First-principles data

[r2SCAN+rVV10] GeS₂ in Pmc2₁, orthorhombic: shear modulus = 12 GPa, Young's modulus = 30 GPa [observed: GeS2 (amorphous): shear modulus = 6.06 GPa (glass, listed for glass transition range), Young's modulus = 20 GPa]
[r2SCAN+rVV10] Y₅Ru₂Bi(001) slab in I4/mcm, tetragonal: surface energy = 0.81 J/m²